Computed values

1. LiSr6Cu2O9 (Immm, #71): r²SCAN+U bulk modulus 101 GPa